First-principles data

compound & symmetry & theory & remark & result \\
\hline
MgCa2As2 & Cmc21, #36 & r2SCAN+rVV10 and r2SCAN & signs depend on the cell's orientation & e15 component of the piezoelectric stress tensor 0.04 C m⁻²; e24 component of the piezoelectric stress tensor -0.21 C m⁻²; e31 component of the piezoelectric stress tensor 0.17 C m⁻²; e32 component of the piezoelectric stress tensor -0.40 C m⁻²; e33 component of the piezoelectric stress tensor 0.52 C m⁻² \\
ordered ZnTe0.5S0.5 & Cm, #8 & r2SCAN & signs depend on the cell's orientation & e31 component of the piezoelectric stress tensor 0.02 C m⁻²; e32 component of the piezoelectric stress tensor 0.07 C m⁻²; e33 component of the piezoelectric stress tensor 0.02 C m⁻²; e35 component of the piezoelectric stress tensor 0.02 C m⁻² \\
SnZn2Se4 & I-42m, #121 & r2SCAN+rVV10 and r2SCAN & signs depend on the cell's orientation & e14 component of the piezoelectric stress tensor -0.12 C m⁻²; e36 component of the piezoelectric stress tensor -0.17 C m⁻² \\
MgScO4B & Pmc21, #26 & r2SCAN & signs depend on the cell's orientation & e15 component of the piezoelectric stress tensor -0.18 C m⁻²; e24 component of the piezoelectric stress tensor 0.36 C m⁻²; e31 component of the piezoelectric stress tensor -0.19 C m⁻²; e32 component of the piezoelectric stress tensor 0.31 C m⁻²; e33 component of the piezoelectric stress tensor -0.20 C m⁻² \\
ordered MgTe0.5Se0.5 & Cm, #8 & r2SCAN+rVV10 and r2SCAN & signs depend on the cell's orientation & e31 component of the piezoelectric stress tensor 0.10 C m⁻²; e32 component of the piezoelectric stress tensor -0.18 C m⁻²; e33 component of the piezoelectric stress tensor 0.10 C m⁻²; e35 component of the piezoelectric stress tensor -0.12 C m⁻² \\
MnCoSe2 & P-4m2, #115 & r2SCAN+U+rVV10 and HSE06 & signs depend on the cell's orientation & e15 component of the piezoelectric stress tensor 0.17 C m⁻²; e31 component of the piezoelectric stress tensor 0.18 C m⁻² \\
MgCdTe2 & Pm & r2SCAN+rVV10 and r2SCAN & signs depend on the cell's orientation & e31 component of the piezoelectric stress tensor -0.03 C m⁻²; e32 component of the piezoelectric stress tensor -0.02 C m⁻²; e33 component of the piezoelectric stress tensor 0.04 C m⁻²; e35 component of the piezoelectric stress tensor -0.02 C m⁻² \\
W2ZrO8 & Pmn21, #31 & r2SCAN & signs depend on the cell's orientation & e15 component of the piezoelectric stress tensor 0.40 C m⁻²; e24 component of the piezoelectric stress tensor 0.12 C m⁻²; e31 component of the piezoelectric stress tensor 0.45 C m⁻²; e32 component of the piezoelectric stress tensor 0.15 C m⁻²; e33 component of the piezoelectric stress tensor 0.43 C m⁻² \\
ordered MoSe0.5S1.5 & P-6m2, #187 & r2SCAN+rVV10 and r2SCAN & signs depend on the cell's orientation & e22 component of the piezoelectric stress tensor 0.00 C m⁻² \\
MnK6Te4 & P63mc, #186 & r2SCAN+rVV10 and HSE06 & signs depend on the cell's orientation & e15 component of the piezoelectric stress tensor 0.02 C m⁻²; e31 component of the piezoelectric stress tensor 0.13 C m⁻²; e33 component of the piezoelectric stress tensor -0.40 C m⁻² \\
PrKGeSe4 & P21, #4 & r2SCAN+rVV10 and r2SCAN & signs depend on the cell's orientation & e14 component of the piezoelectric stress tensor -0.01 C m⁻²; e16 component of the piezoelectric stress tensor 0.03 C m⁻²; e21 component of the piezoelectric stress tensor -0.12 C m⁻²; e22 component of the piezoelectric stress tensor -0.43 C m⁻²; e23 component of the piezoelectric stress tensor 0.08 C m⁻²; e25 component of the piezoelectric stress tensor 0.00 C m⁻² \\
Zn2Si2As3P & C2 & r2SCAN & signs depend on the cell's orientation & e34 component of the piezoelectric stress tensor 0.06 C m⁻²; e36 component of the piezoelectric stress tensor 0.02 C m⁻² \\
V2CrScO6 & P1, #1 & r2SCAN+U and HSE06 & signs depend on the cell's orientation & e31 component of the piezoelectric stress tensor -0.08 C m⁻²; e32 component of the piezoelectric stress tensor -0.07 C m⁻²; e33 component of the piezoelectric stress tensor -0.36 C m⁻²; e34 component of the piezoelectric stress tensor -0.03 C m⁻²; e35 component of the piezoelectric stress tensor -0.17 C m⁻²; e36 component of the piezoelectric stress tensor 0.03 C m⁻² \\
LiMnP3O9 & P212121 & r2SCAN+U and HSE06 & signs depend on the cell's orientation & e14 component of the piezoelectric stress tensor 0.07 C m⁻²; e25 component of the piezoelectric stress tensor 0.03 C m⁻²; e36 component of the piezoelectric stress tensor 0.10 C m⁻² \\
GeTa2O6 & Cc, #9 & r2SCAN & signs depend on the cell's orientation & e11 component of the piezoelectric stress tensor 0.81 C m⁻²; e12 component of the piezoelectric stress tensor 0.46 C m⁻²; e13 component of the piezoelectric stress tensor 0.64 C m⁻²; e15 component of the piezoelectric stress tensor 0.34 C m⁻²; e24 component of the piezoelectric stress tensor 1.04 C m⁻²; e26 component of the piezoelectric stress tensor 0.16 C m⁻² \\
CsMoO6I & Pna21, #33 & r2SCAN & signs depend on the cell's orientation & e15 component of the piezoelectric stress tensor 0.45 C m⁻²; e24 component of the piezoelectric stress tensor 0.64 C m⁻²; e31 component of the piezoelectric stress tensor 0.13 C m⁻²; e32 component of the piezoelectric stress tensor 0.17 C m⁻²; e33 component of the piezoelectric stress tensor 2.49 C m⁻² \\
CdCu2SiSe3S & Cm, #8 & r2SCAN & signs depend on the cell's orientation & e31 component of the piezoelectric stress tensor -0.05 C m⁻²; e32 component of the piezoelectric stress tensor 0.15 C m⁻²; e33 component of the piezoelectric stress tensor 0.07 C m⁻²; e35 component of the piezoelectric stress tensor 0.01 C m⁻² \\
MnNa6Se4 & P63mc, #186 & r2SCAN+rVV10 and HSE06 & signs depend on the cell's orientation & e15 component of the piezoelectric stress tensor 0.12 C m⁻²; e31 component of the piezoelectric stress tensor 0.15 C m⁻²; e33 component of the piezoelectric stress tensor -0.37 C m⁻² \\
ZrAg4S4 & I-42m, #121 & r2SCAN & signs depend on the cell's orientation & e14 component of the piezoelectric stress tensor -0.34 C m⁻²; e36 component of the piezoelectric stress tensor 0.00 C m⁻² \\
CaGa2O4 & Pna21 & r2SCAN & signs depend on the cell's orientation & e15 component of the piezoelectric stress tensor 0.55 C m⁻²; e24 component of the piezoelectric stress tensor 0.21 C m⁻²; e31 component of the piezoelectric stress tensor 0.06 C m⁻²; e32 component of the piezoelectric stress tensor 0.17 C m⁻²; e33 component of the piezoelectric stress tensor 0.75 C m⁻² \\
Zn4SiS6 & Cc, #9 & r2SCAN & signs depend on the cell's orientation & e11 component of the piezoelectric stress tensor -0.13 C m⁻²; e12 component of the piezoelectric stress tensor -0.01 C m⁻²; e13 component of the piezoelectric stress tensor 0.07 C m⁻²; e15 component of the piezoelectric stress tensor -0.05 C m⁻²; e24 component of the piezoelectric stress tensor -0.09 C m⁻²; e26 component of the piezoelectric stress tensor 0.10 C m⁻² \\
Li4Be3(PO4)3Cl & P-43n & r2SCAN & signs depend on the cell's orientation & e14 component of the piezoelectric stress tensor 0.10 C m⁻² \\
Pd2OF3 & Pm, #6 & PBEsol+U & signs depend on the cell's orientation & e31 component of the piezoelectric stress tensor -0.10 C m⁻²; e32 component of the piezoelectric stress tensor 0.00 C m⁻²; e33 component of the piezoelectric stress tensor 0.02 C m⁻²; e35 component of the piezoelectric stress tensor 0.14 C m⁻² \\
ScP3O9 & Cc, #9 & r2SCAN & signs depend on the cell's orientation & e11 component of the piezoelectric stress tensor 0.09 C m⁻²; e12 component of the piezoelectric stress tensor 0.18 C m⁻²; e13 component of the piezoelectric stress tensor 0.10 C m⁻²; e15 component of the piezoelectric stress tensor 0.01 C m⁻²; e24 component of the piezoelectric stress tensor -0.09 C m⁻²; e26 component of the piezoelectric stress tensor -0.04 C m⁻² \\
ordered Mg0.5Zn0.5Se & Pmn21, #31 & r2SCAN+rVV10 and r2SCAN & signs depend on the cell's orientation & e15 component of the piezoelectric stress tensor -0.16 C m⁻²; e24 component of the piezoelectric stress tensor 0.16 C m⁻²; e31 component of the piezoelectric stress tensor -0.13 C m⁻²; e32 component of the piezoelectric stress tensor 0.16 C m⁻²; e33 component of the piezoelectric stress tensor -0.02 C m⁻² \\
NiP2O7 & P21, #4 & r2SCAN+U & signs depend on the cell's orientation & e14 component of the piezoelectric stress tensor 0.01 C m⁻²; e16 component of the piezoelectric stress tensor 0.13 C m⁻²; e21 component of the piezoelectric stress tensor 0.01 C m⁻²; e22 component of the piezoelectric stress tensor -0.08 C m⁻²; e23 component of the piezoelectric stress tensor 0.48 C m⁻²; e25 component of the piezoelectric stress tensor -0.11 C m⁻² \\
Cr2MgGe4O12 & C2, #5 & r2SCAN+U and HSE06 & signs depend on the cell's orientation & e34 component of the piezoelectric stress tensor 0.27 C m⁻²; e36 component of the piezoelectric stress tensor 0.17 C m⁻² \\
AlFeLa3S7 & P63, #173 & r2SCAN and HSE06 & signs depend on the cell's orientation & e14 component of the piezoelectric stress tensor -0.11 C m⁻²; e15 component of the piezoelectric stress tensor 0.09 C m⁻²; e31 component of the piezoelectric stress tensor 0.17 C m⁻²; e33 component of the piezoelectric stress tensor -1.70 C m⁻² \\
MgSr2As2 & Cmc21, #36 & r2SCAN+rVV10 and r2SCAN & signs depend on the cell's orientation & e15 component of the piezoelectric stress tensor -0.02 C m⁻²; e24 component of the piezoelectric stress tensor -0.31 C m⁻²; e31 component of the piezoelectric stress tensor 0.08 C m⁻²; e32 component of the piezoelectric stress tensor -0.38 C m⁻²; e33 component of the piezoelectric stress tensor 0.43 C m⁻² \\
GeAsP & P21 & r2SCAN+rVV10 and r2SCAN & signs depend on the cell's orientation & e34 component of the piezoelectric stress tensor -0.03 C m⁻²; e36 component of the piezoelectric stress tensor 0.03 C m⁻² \\
CaMn2P4O14 & P1, #1 & r2SCAN+U and HSE06 & signs depend on the cell's orientation & e11 component of the piezoelectric stress tensor -0.09 C m⁻²; e12 component of the piezoelectric stress tensor 0.12 C m⁻²; e13 component of the piezoelectric stress tensor 0.04 C m⁻²; e14 component of the piezoelectric stress tensor 0.06 C m⁻²; e15 component of the piezoelectric stress tensor 0.07 C m⁻²; e16 component of the piezoelectric stress tensor -0.11 C m⁻² \\
IrSiS & P21, #4 & r2SCAN & signs depend on the cell's orientation & e34 component of the piezoelectric stress tensor -0.13 C m⁻²; e36 component of the piezoelectric stress tensor 0.03 C m⁻² \\